When an ordered monolayer of the thiol C12H10S (R-SH → RS* + ½ H2, R = biphenyl-4-yl) on clean Cu(100) (2-molecule cell, 5.26 molecules/nm²) is calculated with rev-vdW-DF2 (remark: this kind of calculation missed its lab check; without the metal adatoms that real thiolates bind), the film thickness from the topmost atom of the uncoated substrate to the topmost atom of the monolayer, ignoring hydrogen is 10.3 Å.